First-principles data

[TaO(C3H2O4)(OH)3]²⁻(aq) (octahedral, singlet, ligand bound by 2 carboxyl O; ligand, in any protonation state: malonate) was studied in B3LYP-D4/C-PCM with 12 explicit outer waters, where its mean bond length from Ta to the ligand's carboxyl O equals 2.162 Å, its mean bond length from Ta to oxo equals 1.805 Å, its mean bond length from Ta to hydroxide equals 2.004 Å, its number of hydrogen bonds donated to the outer waters equals 3 and its number of hydrogen bonds accepted from the outer waters equals 8.